{"formula": "m-hafnium dioxide", "case": "Ir at an interstitial site, spin-1/2 center with charge 0 and roughly C1 symmetry", "xc": "r2SCAN on HSE06 geometries", "remark": "this charge is never the stable one", "total hafnium spin population [electrons]": 0.09, "total iridium spin population [electrons]": 0.55, "total oxygen spin population [electrons]": 0.36}